Within harmonic transition-state theory on optB88-vdW//rev-vdW-DF2, the reaction CH3C(O)2CHC(CH)O* → CH3C(O)2CHC(C)O* + H* on Ru(10-11) (remark: the same calculation in rev-vdW-DF2 missed its lab check on barriers) is found to have a log₁₀ of the forward rate constant k_f (s⁻¹) at 200 °C of 8.8, a log₁₀ of the forward rate constant k_f (s⁻¹) at 300 °C of 9.6, a log₁₀ of the forward rate constant k_f (s⁻¹) at 400 °C of 10.2 and a log10 of the reverse reaction rate per site in s⁻¹ at unit coverages and 300 °C of 5.0.
Within r2SCAN, an O atom (bonded to 1 Ga and 3 Zn at 1.88 to 2.15 Å) in amorphous oxide with a metal composition of In:Ga:Zn = 1:1:2 (defect-free, quenched sample 4) (remark: such values missed their lab check; a learned potential made the glass) is found to have a ¹⁷O quadrupole coupling C_Q (eQV_zz/h) of 2.62 MHz and a η (EFG) of 0.18.
a vacuum-separated HfO2 (011) slab containing 12 cation planes and constructed from the non-centrosymmetric orthorhombic structure (space group Pca2_1) (polar axis c, bare) was studied in LDA on r²SCAN+rVV10 geometries (remark: not checked against measurements; includes the effect of the field from its faces' net charge; it may have no barrier to the lower form; only metastable), where its surface excess energy per unit area relative to the parent crystal, averaged over both sides equals 2.247 J/m² and its total energy relative to the bulk m-phase (P21/c) equals 482.5 meV per cation.
aluminum interstitial in amorphous GeO2 (charge +3, mean over cells' lowest sites) was studied in r2SCAN (remark: this method missed its lab check; a learned potential made the glass), where its nearest-neighbour distance from Al equals 1.82 Å.
the reaction cyclo[CH(SiH3)CHCHCHCH]* → cyclo[CH(SiH2)CHCHCHCH]* + H* on Si-terminated hexagonal MoSi2(10-11) was studied in RPBE//rev-vdW-DF2 (remark: not checked against measurements), where its reaction energy at infinite separation of the adsorbed species equals -0.50 eV.
The reaction PhNMe2 → C8H10N* + H* (by C-H scission; PhNMe2 = N,N-dimethylaniline) on clean tungsten (110) surface (1.13 nm² cell, gas at 10 Pa) was studied in transition-state theory on optB88-vdW//r²SCAN+rVV10 (remark: r2SCAN+rVV10 missed its lab check on sticking probabilities), where its base-10 logarithm of the per-site net rate in s⁻¹ at 150 °C, assuming no competing reactions equals 3.9, its base-10 logarithm of the per-site net rate in s⁻¹ at 250 °C, assuming no competing reactions equals 4.3, its base-10 logarithm of the per-site net rate in s⁻¹ at 350 °C, assuming no competing reactions equals 4.3 and its base-10 logarithm of the per-site net rate in s⁻¹ at 450 °C, assuming no competing reactions equals 4.3.
gaseous ScCl3(py) (py: pyridine) was studied in PBE0-D3(BJ), where its shortest center-to-ligand Sc-Cl distance equals 2.299 Å, its longest Sc-Cl bond length, centre to ligand equals 2.309 Å, its Sc-N bond length (central atom to ligand) equals 2.229 Å, its intrinsic atomic orbital (IAO) charge of the central Sc atom equals 1.24 e and its net Bader charge on the Sc center equals 2.00 e.
Within HSE06, Mg(i) in silicon-I (in its lowest form at each charge) (remark: unreliable, as a carrier is only weakly bound) is found to have a diagonal component of the isotropic elastic dipole tensor, P_11 = P_22 = P_33 (charge state 0, positive for lattice expansion) of 6.2 eV.
Within rev-vdW-DF2, atomic Ir adsorbed on Ir(211) precovered with 7.3 CO per nm² (1.09 nm² cell) (remark: this method missed its lab check on clean surfaces; the layer has a lower arrangement that the search missed) is found to have an E_form relative to bulk Ir of 0.84 eV and a change in E_ads with respect to the pristine surface (positive = less strongly bound) of 0.31 eV.
The initial uptake of MoCl5 after the inhibitor bis(dimethylamino)dimethylsilane (100 Pa; a layer with a one-molecule gap in each cell wherever it stays) on bare W(110) vs. amorphous Si3N4 (4.3 nm⁻² NH2, 4.3 nm⁻² NH) (precursor at 10 Pa) was studied in transition-state theory on r²SCAN+rVV10 (no better than guessing on published processes) (remark: this method missed its lab check on sticking probabilities; first steps on ideal surfaces, not a film's selectivity; one patch of a glass that a learned potential made; the slab has a lower form; this approach missed its lab check on selectivity; uptake on Si3N4 may be too high; uptake on W(110) may be too high), where its log10 of the ratio of the uptake rate on W(110) to that on Si3N4 at 250 °C equals 0.0 and its log10 of the ratio of the uptake rate on W(110) to that on Si3N4 at 400 °C equals 0.1.
The etch step *Ti + *OH + HCl(g) → *Ti-Cl + H2O(g) (HCl turning OH into H2O, with its Cl going to Ti; once the site has reacted with 1 HCl) on bare tetragonal SrTiO3(001), TiO2-ended (1.21 nm² cell) was studied in rev-vdW-DF2//r²SCAN+rVV10 (remark: not checked against measurements), where its E_ads before reaction (negative = bound) equals -0.81 eV, its energy of reaction between the separated reactants and the separated products equals 0.23 eV, its reaction energy from the separated reactants to the separated products, at the best site found equals 0.04 eV and its reaction energy from the separated reactants to the adsorbed products, before desorption equals -0.85 eV.
Within LAK ΔSCF on r²SCAN geometries, a random atom in amorphous oxide with a metal composition of In:Ga:Zn = 1:3:6 (defect-free) (remark: not checked against measurements; a learned potential made the glass) is found to have an In 3d chemical shift with respect to the average In 3d binding energy in the defect-free film, highest of 8 sites of 0.43 eV, an intersite spread in the chemical shift of the In 3d photoelectron binding energy (1σ, 8 sites) of 0.21 eV, an In 3d BE shift vs. the defect-free film's In mean (average of the 3 sites with 5 O as bonded neighbors) of 0.11 eV, an In 3d BE shift vs. the defect-free film's In mean (average of the 5 sites with 6 O as bonded neighbors) of 0.08 eV, a site-averaged O 1s CLS (32 sites, site BE minus mean O BE in the defect-free film) of -0.01 eV and an O 1s core-level binding energy shift relative to the O average in the defect-free film (minimum over 32 sites) of -0.92 eV.